DFT results

Formula & Symmetry & Functional & Mean phonon thermal conductivity κ$_{ph}$ at a temperature of 300 K [W/(m K)] & κ$_{L}$ (⊥ c, 300 K) [W/(m K)] & Lattice thermal conductivity κ$_{L}$ along c at 300 K [W/(m K)] & Lattice thermal conductivity (κ$_{xx}$ + κ$_{yy}$ + κ$_{zz}$)/3 at 300 K with one isotope per element [W/(m K)] \\
\hline
HgZnTe$_{2}$ & P$\bar{4}$m2 & DFT-r2SCAN & 1.795 & 2.042 & 1.302 & 1.811 \\